## Ni at the Cu(111)/TiN(111) coincidence interface with N-terminated TiN, 1 solute per 0.66 nm², 4:3 surface unit cell match, twist angle 30°, TiN strain -2.4% and -2.4%
RPBE results
remark: the same calculation in r2SCAN missed its lab check; an idealized interface, with no sites tried inside the TiN
Rice-Wang embrittlement energy per solute atom, signed negative for embrittlers and positive for cohesion enhancers, solute ending up on the TiN fracture surface: 0.27 eV

## Si in the Σ5 (001) twist grain boundary of BCC Mo, 0.99 nm² per solute atom
DFT-PBEsol results
remark: only its sign in r2SCAN was checked against measurements
effect of solute on work of separation, per solute atom, Rice-Wang (positive = cohesion-enhancing, negative = embrittling), without solute rearrangement to other surface sites: -0.38 eV

## Al segregated at the Σ3 (111)[1-10] symmetric tilt grain boundary in fcc Cu, 0.66 nm² per solute atom
RPBE results
remark: only its sign in r2SCAN was checked against measurements
Rice-Wang change in work of separation per solute atom, solute at its most stable site on either fracture surface (negative if embrittling): -0.04 eV

## substitutional Cl on the Al sublattice at the (211) twin boundary in θ-CuAl2, 0.74 nm² per solute atom
RPBE results
remark: not checked against measurements
Rice-Wang change in work of separation per solute atom, solute at its most stable site on either fracture surface (negative if embrittling): -2.42 eV